- PuMoO6 (P2_1/c): r²SCAN+U computed smallest direct gap 2.12 eV, computed band gap including spin-orbit coupling 1.97 eV
- Li3Pm2ErSe6 (C2/m): DFT-HSE06 (remark: 4f levels left out) computed smallest direct gap 2.79 eV
- LiCdPaS4 (Imma): DFT-HSE06 computed smallest direct gap 2.47 eV, computed band gap including spin-orbit coupling 2.27 eV, computed SOC-corrected minimum direct gap 2.28 eV
- Cd3PtO2(BO3)2 (C2/m): DFT-HSE06 computed smallest direct gap 3.38 eV, computed band gap including spin-orbit coupling 3.44 eV, computed SOC-corrected minimum direct gap 3.44 eV
- Cs3Rb2NaCl6 (C2/m): DFT-HSE06 computed smallest direct gap 6.16 eV, computed band gap including spin-orbit coupling 6.12 eV
- MgPaSbO6 (P-31c): DFT-HSE06 computed smallest direct gap 4.73 eV, computed band gap including spin-orbit coupling 4.55 eV, computed SOC-corrected minimum direct gap 4.64 eV
- Ce2InBr8 (C2/m): DFT-HSE06 computed smallest direct gap 0.89 eV
- Cs2Pm2PuS6 (C2/m): DFT-HSE06 (remark: 4f levels left out) computed smallest direct gap 2.21 eV
- LaAs5 (P2_1/m): DFT-HSE06 computed smallest direct gap 0.44 eV, computed band gap including spin-orbit coupling 0.44 eV, computed SOC-corrected minimum direct gap 0.44 eV
- Sr2PdSn2O8 (C2/m): GW (G0W0@r²SCAN) computed smallest direct gap 4.19 eV, quasi-particle pole strength at the valence band top 0.74, QP weight at the CBM 0.76, computed band gap including spin-orbit coupling 4.19 eV, computed SOC-corrected minimum direct gap 4.19 eV
- Tl2Ag2HfSe4 (C2/m): r²SCAN+rVV10 computed smallest direct gap 0.81 eV, computed band gap including spin-orbit coupling 0.71 eV
- K2NaFeO3 (Cmme): DFT-HSE06 computed smallest direct gap 4.00 eV
- calcite-type zinc carbonate: GW (G0W0@r²SCAN) computed smallest direct gap 7.90 eV, quasi-particle pole strength at the valence band top 0.80, QP weight at the CBM 0.84, computed band gap including spin-orbit coupling 6.93 eV, computed SOC-corrected minimum direct gap 7.89 eV
- Ca2PbSnS4 (P2/m): DFT-HSE06 computed smallest direct gap 2.04 eV, computed band gap including spin-orbit coupling 1.81 eV, computed SOC-corrected minimum direct gap 1.81 eV
- Bi2ClF5 (Immm): DFT-HSE06 computed smallest direct gap 5.25 eV, computed band gap including spin-orbit coupling 4.10 eV, computed SOC-corrected minimum direct gap 4.10 eV
- In3UCl7 (Cm): DFT-HSE06 computed smallest direct gap 2.19 eV